DFT results

An isolated sheet of TiSnS$_3$Se (Pm, #6) (2 layers thick) was studied in rev-vdW-DF2, where its cleavage energy equals 0.36 J m-2.
Within HSE03, LaGe (P21/m) is found to have a calculated band gap of 0.00 eV. In the lab, LaGe (Pnma) shows a band gap of 0 eV (metallic, no gap).